Computed values

According to DFT-HSE06, the (101) surface plane of Sc2BiO2 (I4/mmm, no. 139) (thickness t = 7.0 Å) has a calculated bandgap energy of 0.00 eV.
According to DFT-r2SCAN, the Mn_Co defect in Co3Si (P63/mmc, no. 194) (sublattice concentration 1/18) has a mean density of states in a window of roughly ±0.4 eV centred on EF of 0.903 states/eV per atom, a spin polarisation in the vicinity of the Fermi level of -57.70 %, a net magnetic moment of the simulation cell (spin only) of 24.45 μB and a maximum spin magnetic moment on a single atom of 3.075 μB.
At the DFT-PBEsol level, RuNiGaAl (Pmmm) shows a mean density of states in a window of roughly ±0.4 eV centred on EF of 0.328 states/eV per atom, a G_VRH of 99.24 GPa, a polycrystalline Young's modulus (Hill) of 255.8 GPa and a Poisson's ratio νH in the Hill approximation of 0.289.
According to DFT-PBEsol, Sc2Fe2CSn2 (C2/m) has a mean density of states in a window of roughly ±0.2 eV centred on EF of 0.697 states/eV per atom, a spin polarisation in the vicinity of the Fermi level of 2.40 %, a G_VRH of 44.70 GPa, a polycrystalline Young's modulus (Hill) of 117.7 GPa, a maximum spin magnetic moment on a single atom of 0.874 μB and a Poisson's ratio νH in the Hill approximation of 0.316.
According to AM05, the Sn_Al defect in YScPt4Al2 (P-6m2, no. 187) (sublattice concentration 1/8) (remark: doubtful: it includes the strain energy of another functional's geometry) has a substitution energy E_sub of 0.79 eV.
According to DFT-HSE06, the V_Zn⁰ defect (site 2 of 4) in Hg2Zn2SeTe3 (Pm, no. 6) (32-atom simulation cell, with respect to the elemental phases) (remark: doubtful: it includes the strain energy of another functional's geometry) has a defect formation energy of 2.85 eV.
At the DFT (LDA) level, the (110) surface plane of W4Rh5Zn (P4/mmm, no. 123) (thickness t = 7.8 Å) (remark: doubtful: it includes the strain energy of another functional's geometry) shows a surface formation energy of 3.56 J/m².
At the optB88-vdW level, the (010) surface plane of strontium trisulfide (Aea2, no. 41) (thickness t = 12.1 Å) shows an electron affinity (EA) of 3.86 eV.
According to PET-MAD-S 1.6 (machine-learned potential), CsAlTe2 (I4/mcm) has a minimum optical phonon frequency ω_min at the Γ point (imaginary modes negative) of 39.06 cm-1.
According to DFT-PBEsol, SrPtIn (P213) has a minimum optical phonon frequency ω_min at the Γ point (imaginary modes negative) of 38.19 cm-1.
According to r²SCAN+D3(BJ), the (100) surface of MgAg2Cu (I4/mmm) (6.0 Å film) has an E_vac − EF of 4.15 eV.
According to DFT-PBEsol, the (0001) surface of Au3ZnSn3 (R-3) (11.5 Å film) has a surface formation energy of 0.40 J/m².
According to PET-OMAD-S+D3(BJ) (machine-learned potential), In2Al5GaTe2Se2S4 (Cm) has a heat of formation of -0.55 eV/atom.
At the DFT-HSE06 level, a neutral Ga vacancy (site 3 of 6) in InGa6P3As4 (P1) (28-atom cell, from the pure elements) (remark: doubtful: it includes the strain energy of another functional's geometry) shows a defect formation energy of 4.46 eV.
According to r²SCAN+D4, the V_P⁰ defect (site 1 of 6) in In3Al4P6As (Cm, no. 8) (supercell size: 42 atoms) has a calculated largest energy gap near the Fermi level of 1.224 eV and a calculated HOMO-LUMO gap of 0.000 eV.
According to DFT-r2SCAN, the V_N⁰ defect (next to 1 Ga, 1 Si and 2 Zn) in Zn3Ga2Si3N8 (Cmm2, no. 35) (supercell size: 32 atoms) has a mean radial displacement of the defect's first coordination shell (positive outward) of -0.021 Å and a largest displacement of a host atom of 0.339 Å.